| Compound | Symmetry | Theory | E_inv (r2SCAN, negative for inverted bands) [eV] |
|---|---|---|---|
| HgIn2GeAs4 | I-42m, No. 121 | r2SCAN with spin-orbit coupling | -0.47 |
| MgZnSb2 | P4/nmm | r2SCAN with spin-orbit coupling | -0.09 |
| PoTeSe | P-3m1, No. 164 | r2SCAN with spin-orbit coupling | -0.33 |
| AgAs3 | I-42d, No. 122 | r2SCAN with spin-orbit coupling | -0.70 |
| PbHg2Se2 | C2/m, No. 12 | r2SCAN with spin-orbit coupling | -0.03 |
| YPdAs | Pnma | r2SCAN with spin-orbit coupling | -0.86 |
| MgAuAs | Pnma, No. 62 | r2SCAN with spin-orbit coupling | -0.47 |